HSE06 ΔSCF on r2SCAN geometries predicts that an O atom (neighbours Ga at 2.05 Å (which has 6 O), Zn at 2.05 Å (5 O), Ga at 2.09 Å (4 O), In at 2.15 Å (5 O); 2.85 Å from the defect) at an O vacancy (charge 0; the missing O was bonded to 2 Ga and 1 Zn; nearest metals Ga at 1.6 Å, Zn at 1.6 Å, Ga at 1.7 Å, Zn at 3.1 Å and In at 3.3 Å) in am-InGaZnO<sub>4</sub> (remark: not checked against measurements; a learned potential made the glass) has a core-level O 1s binding-energy shift (relative to its element's mean in the defect-free film) of -0.21 eV.